Calculated properties

[RPBE on rescaled PBEsol geometries] Co [Fm-3m], free-standing 0.73 nm diameter [100] nanowire, 14 atoms per repeat, 300 K, current along the wire (remark: not checked against measurements): ballistic conductance Gb = 4.93 G₀, specific ballistic conductance Gb/A = 0.865 ×10¹⁵ S/m², ballistic G/A as a fraction of the bulk value = 0.526, σ/σ_bulk (same constant τ) = 0.593, relative contribution of the majority spin channel to the total ballistic conductance = 42 %
[PBEsol + non-self-consistent spin-orbit coupling on rescaled r²SCAN geometries] AlIr [Pm-3m, No. 221], freestanding 1.85-nm-diameter nanowire oriented along the [100] direction, 60 atoms/cell, cell formula Al30Ir30, 300 K, I ∥ wire axis (remark: not checked against measurements; the k-mesh may miscount a channel): ballistic conductance at E − EF = -0.2 eV = 23.5 G₀, ballistic conductance at E − EF = -0.1 eV = 22.5 G₀, ballistic conductance at E − EF = +0.1 eV = 21.1 G₀, ballistic conductance at E − EF = +0.2 eV = 19.0 G₀